Crystal; Symmetry; System; Functional; Remark; Surface energy per unit area [J m⁻²]
strontium carbonate; #11; (010)-oriented surface, 10.1 Å film; DFT-LDA; doubtful: it includes the strain energy of another functional's geometry; 0.80
SnGa3Pd; #11; (010)-oriented surface, 7.8 Å film; r2SCAN meta-GGA; -; 0.69
Pt2GeBi; #57; (010)-oriented surface, 10.9 Å film; PET-MAD-S 1.6 (machine-learned potential); -; 0.79
Tl5LaTe4; #12; (010)-oriented surface, 9.2 Å film; N12; doubtful: it includes the strain energy of another functional's geometry; 0.22
ordered In0.6Ga0.4P0.8Sb0.2; #160; (11-20)-oriented surface, 6.2 Å film; vdW-DF3-opt2; doubtful: it includes the strain energy of another functional's geometry; 0.64
Au2ScSi; #63; (110)-oriented surface, 11.1 Å film; DFT (PBEsol); -; 1.57
LaY4P5; Immm; (001) surface, 10.0 Å film; r2SCAN+SOC; -; 1.62
Ag2BaSiSe2Te2; #5; (100)-oriented surface, 14.7 Å film; DFT-LDA; doubtful: it includes the strain energy of another functional's geometry; 0.31
MoW2Ta; #225; (110)-oriented surface, 4.5 Å film; EAM (force field); -; 2.31
MgCa5; #187; (11-20)-oriented surface, 3.8 Å film; DFT (PBEsol); -; 0.55
V2RhGa; I4/mmm; (100) surface, 6.2 Å film; HSE06 hybrid DFT; doubtful: it includes the strain energy of another functional's geometry; 2.51
BiCo2O6; #162; (11-20)-oriented surface, 9.7 Å film; DFT (PBEsol); -; 1.23
In2ZnAg4; #12; (001)-oriented surface, 14.6 Å film; DFT (PBEsol); -; 0.70
SnCu5; #65; (100)-oriented surface, 7.6 Å film; DFT (PBEsol); -; 1.40
Al3Cr; #194; (0001)-oriented surface, 4.5 Å film; PBEsol+SOC; -; 1.26
ZrSc2O; #65; (100)-oriented surface, 9.5 Å film; r2SCAN+D3(BJ)-ATM; -; 1.47
FeRh2Co; I-4m2; (100) surface, 7.3 Å film; r2SCAN meta-GGA; doubtful: it includes the strain energy of another functional's geometry; 2.26
In2TaTi3; #164; (10-10)-oriented surface, 12.1 Å film; HSE06 hybrid DFT; doubtful: it includes the strain energy of another functional's geometry; 2.01
Ti3Cu; P4/mmm; (110) surface, 6.1 Å film; SOGGA; doubtful: it includes the strain energy of another functional's geometry; 2.14
La2SbSe; #166; (11-20)-oriented surface, 8.9 Å film; SevenNet-0 (machine-learned potential); -; 0.74
Al3CuAg3; #107; (110)-oriented surface, 8.4 Å film; HSE06 hybrid DFT; doubtful: it includes the strain energy of another functional's geometry; 0.90
L1₂-ordered AgPt3; -; (311)-oriented surface, 4.8 Å film; PET-OMat-S (machine-learned potential); -; 1.53
AgAuSr; #187; (11-20)-oriented surface, 11.8 Å film; DFT (PBEsol); -; 0.84
CuAsO4; #109; (110)-oriented surface, 9.0 Å film; DFT (PBEsol); -; 0.48
Ni7Pt5; #12; (001)-oriented surface, 5.5 Å film; SevenNet-0 (machine-learned potential); -; 2.36
ZrMnRh2; Fm-3m; (110) surface, 6.6 Å film; HSE06 hybrid DFT; doubtful: it includes the strain energy of another functional's geometry; 1.97
copper(III) oxide; #43; (010)-oriented surface, 11.9 Å film; DFT (PBEsol); -; 1.23
Fe5Si; #65; (010)-oriented surface, 11.8 Å film; HSE06 hybrid DFT; doubtful: it includes the strain energy of another functional's geometry; 2.59
VNb5; #12; (010)-oriented surface, 6.8 Å film; optB88-vdW; doubtful: it includes the strain energy of another functional's geometry; 2.12
RhNb4Ti4; #139; (100)-oriented surface, 9.6 Å film; PET-MAD-S 1.6 (machine-learned potential); -; 2.28
SnPdZr; #62; (010)-oriented surface, 6.8 Å film; rev-vdW-DF2; doubtful: it includes the strain energy of another functional's geometry; 1.49
Al2Ga2YLa; #164; (11-20)-oriented surface, 8.6 Å film; HSE06 hybrid DFT; doubtful: it includes the strain energy of another functional's geometry; 1.31